Simulation summary

* orthorhombic Lu2Ir5B4 (space group #69): PBEsol atomic volume 13 Å^3/atom